First-principles data

Task: estimate the DFT (r2SCAN) result for LuMoGe (P-62m).
Answer: volume per atom 18.9 Å³ per atom